Simulation summary

Calculations on Ba4Zn3AgPb4 [Imm2] with SevenNet-l3i5 (machine-learned potential) yield an enthalpy of formation of -0.44 eV/atom.

Calculations on HfZrSnS6 [R3] with HSE06+D3 yield a V/N of 23.4 Å³/atom.

Calculations on TiNi5 [Cmmm] with SevenNet-l3i5 (machine-learned potential) yield an enthalpy of formation of -0.34 eV/atom.

With DFT-r2SCAN, we obtain for the (010) surface of Pd4BiAs3 [Imm2] (thickness t = 12.0 Å) an E_surf of 1.01 J/m^2.

With HSE12s, we obtain for the (100) surface of Ga4Al2AsSb5 [C2] (6.4 Å film) a computed direct band gap of 0.572 eV.

With vdW-DF2, we obtain for the (11-20) surface of Ru2Rh2Co3 [R3m] (3.9 Å film) an electronic density of states near the Fermi level (within about 0.2 eV) of 1.624 states/eV per atom, a spin polarization around the Fermi energy of -24.58 % and a largest single-site spin moment (m_max) of 1.868 μB.

Calculations on MgBi2F12 [P-1] with HSE06+D3 yield a lattice parameter a of 5.164 Å, a b of 5.499 Å, a cell parameter along the c axis of 9.024 Å, a calculated density of 5.119 g cm⁻³, an average nearest-neighbour interatomic distance of 1.977 Å and a mean spacing of neighbouring layers of 8.600 Å.

Calculations on Au substituting for Si in alpha-cristobalite SiO2 [P41212] (25% Au) with RS-DDH yield a M_tot per cell of 1 μB.